Computed values

Compound  Space group  System  Functional  Remark  Result
chalcopyrite As₂BeSi  -  -  GAM  -  C44 70.70 GPa; ν_VRH 0.174; speed of sound (longitudinal, polycrystalline) 6.164 km s⁻¹; polycrystalline transverse sound velocity 3.873 km s⁻¹; Debye temperature from elastic constants 471.0 K
PSb₃Te₄Y₈  R3̄m  neutral vacant tellurium site (site 1 of 2), supercell of 32 atoms  PBEsol  -  mean density of states in a window of roughly ±0.4 eV centred on E_F 0.469 states/eV per atom
molybdenum diphosphide  Cmc2₁  cadmium on the molybdenum site, 1 out of 12  r²SCAN+SOC  -  mean density of states in a window of roughly ±0.4 eV centred on E_F 0.223 states/eV per atom
ScSbTe3  Pnma  (010) surface, 8.4 Å film  PET-OMat-S (machine-learned potential)  -  surface energy σ 0.29 J m-2
Ga₂Pd₂ScY  P3̄m1  (101̄0) surface, 11.4 Å thick film  r2SCAN  -  work function φ 4.46 eV
AgAsLi₂S₂Se₂  Fmm2  -  PBEsol  -  B_0 38 GPa
Fe₄TaZn  F4̄3m  neutral nitrogen at an interstitial site, 24-atom simulation cell, with respect to the elemental phases  r2SCAN  -  energy of formation 1.17 eV
Ge₄S₃Sn₃Te₄  Cm  neutral sulfur-on-tellurium antisite defect (site 3 of 4), supercell of 42 atoms  PBEsol  -  calculated gap between the highest occupied and lowest unoccupied levels 0.172 eV
Fe₂Mn₅Ni₃  P4/mmm  -  HSE06  -  calculated band gap 0.00 eV
AlAu₂Ti₅  I4/mmm  (100) surface, 10.0 Å thick film  HSE06  -  work function φ 4.03 eV
AlB₂N₃  P6₃/mcm  atomically thin sheet, 2-layer  HSE06  -  calculated E_g^dir 4.677 eV
Pd₂TaZn  P4/mmm  (110) surface, 4.0 Å thick film  PBEsol  -  surface energy σ 2.15 J m-2
AcHO₂  P2₁  -  r2SCAN  -  electron band mass 0.40 mₑ
Al₃Pt₂Sr₂  C2/m  (100) surface, 4.9 Å thick film  r2SCAN  -  surface energy σ 0.96 J m-2
CKNO  R3m  (112̄0) surface, 10.4 Å thick film  BLYP  -  ionisation energy 5.22 eV
Cu₂Ni₅Ti  I4/mmm  neutral vacant nickel site (next to 8 Ni and 4 Ti), 32-atom simulation cell, with respect to the elemental phases  r2SCAN  -  energy of formation 1.84 eV
Mg7Sn  I4/mmm  (100) surface, 6.7 Å film  HSE06  -  mean density of states in a window of roughly ±0.2 eV centred on E_F 0.416 states/eV per atom
Rb2CoF4  I4/mmm  (001) surface, 6.8 Å film  HSE06  -  largest local magnetic moment (spin contribution) 2.771 μ_B
Cs₂P₂Pt  C2/c  carbon on the phosphorus site, 1 out of 12  SOGGA11  -  cell spin magnetic moment 1 μ_B; largest local magnetic moment (spin contribution) 0.188 μ_B
Rh₆ScZr₅  Cmmm  -  PBEsol  -  ΔH_f -0.79 eV per atom
layered hexagonal MgMoN₂  -  cadmium on the magnesium site, 1 out of 8  r2SCAN  -  calculated largest energy gap near the Fermi level 0.814 eV; calculated gap between the highest occupied and lowest unoccupied levels 0.814 eV
Na2LaTlI6  R3  neutral Na vacancy (site 2 of 2), 30-atom cell  r2SCAN  -  cell spin magnetic moment 1 μ_B; largest local magnetic moment (spin contribution) 0.200 μ_B
La₅NO₂S₄  C2/m  -  PBEsol  -  hole effective mass (harmonic mean over directions) 1.912 mₑ
tribarium silicate  P4̄3m  aluminum on the silicon site, 1 out of 4  r2SCAN  -  substitution energy E_sub 2.60 eV
Be₁₇Ta₂  R3̄m  neutral boron at an interstitial site, supercell of 38 atoms  HSE06  -  mean density of states in a window of roughly ±0.4 eV centred on E_F 0.141 states/eV per atom
CoFeP₄  P2/m  neutral vacant cobalt site, supercell of 24 atoms  PBEsol+DMFT  -  largest long-lived d-shell local moment in the paramagnetic state 0.280 μ_B; max. instantaneous d moment 1.601 μ_B
AlMgY₄Zn₂  R3̄m  scandium on the yttrium site (14-fold site), 1 out of 16  HSE06  doubtful: it includes the strain energy of another functional's geometry  substitution energy E_sub 0.22 eV
Au6Cu5  Immm  -  MACE-MPA-0 (machine-learned potential)  -  Hill-averaged shear modulus G_H 27.10 GPa; aggregate Young's modulus Y (VRH) 75.52 GPa; ν_VRH 0.393; speed of sound (longitudinal, polycrystalline) 3.292 km s⁻¹; polycrystalline transverse sound velocity 1.380 km s⁻¹; Debye temperature from elastic constants 184.8 K
F₃Pb  -  (001) slab, slab thickness of about 9 Å  r2SCAN  -  ionisation energy 8.56 eV
stannite-type Cu₂HgSe₄Sn  -  vanadium on the tin site, 1 out of 5  r²SCAN+rVV10  -  cell spin magnetic moment 1.043 μ_B; largest local magnetic moment (spin contribution) 1.519 μ_B
orthorhombic copper germanium selenide  -  phosphorus on the copper site, 1 out of 10  PBEsol  doubtful: it relaxed to a cell whose proportions differ from the given one's by over 8%  substitution energy E_sub 2.30 eV
TaIr  P4/mmm  (110) surface, 6.0 Å film  PBEsol  -  surface energy σ 3.24 J m-2